DFT results

| Formula | System | Method | Total magnetic moment per atom [μB per atom] |
|---|---|---|---|
| AlTi | (110) film, around 8 Å thick, {100} surface in the parent cubic setting, substitutional Hg on the outermost Al sites | LDA | 0.0 |